Calculated properties

compound; space group; system; theory; remark; DOS within ~0.4 eV of EF [states/eV per atom]
Ti4HfRuC2N4; C2; -; r²SCAN+SOC; doubtful; 0.510
hexagonal ZrMoSe4; P-6m2; antimony atom occupying a selenium lattice site (next to 3 Zr), 1 in 16; rVV10; -; 0.344
trigonal InB2PAs2; P3m1; silicon atom occupying a boron lattice site (next to 4 As), 1 in 8; PBEsol; -; 0.198
B1 ZrN; -; carbon atom occupying a nitrogen lattice site, 6.25% C; LDA; -; 0.314
cubic Zn2La; Fd-3m; aluminum atom occupying a zinc lattice site, 25% Al; PBE; -; 0.633
orthorhombic Fe; Cmcm; substitutional cobalt impurity, under +1.5% of biaxial strain in the (10-10) plane, 12.5% Co; PBE; doubtful; 1.550
hexagonal TaNbC2; P-6m2; -; AM05; -; 0.740
NiAgCu2Al2; P4mm; -; PBE; -; 0.314
triclinic PdPtGe; P1; neutral platinum vacancy defect (site 1 of 3), 27-atom cell; r2SCAN; -; 0.231
trigonal SnGeSi; P3m1; neutral silicon vacancy defect (next to 4 Sn), 24-atom cell; TPSS; -; 0.201
FeB-type TiSi; -; neutral titanium vacancy defect, 32-atom cell; PBEsol; -; 0.500
IrTe2; Pa-3; -; PBE; -; 0.671
rhombohedral Sn2GeSi; R3m; -; PBEsol; -; 0.210
hexagonal YRu3Al2; P6/mmm; antimony atom occupying an aluminum lattice site, 1 in 12; PBE; doubtful: the average over energy may be far from the value at the Fermi level itself, and can even change the other way; 1.094
orthorhombic ZrP2; Pnma; -; TPSS; -; 0.166
monoclinic TaW7N8; Pm; -; r²SCAN+D3(BJ)-ATM+SOC; -; 0.466